First-principles data

1. amorphous InGaZnO4 generated with a cooling rate of 3 K/ps, O atom (bonded to 1 In, 1 Ga and 1 Zn at 1.83 to 2.10 Å), defect-free, melt-quenched sample 4: r2SCAN with semicore states (remark: such values missed their lab check; a learned potential made the glass) ¹⁷O quadrupolar coupling constant C_Q 3.48 MHz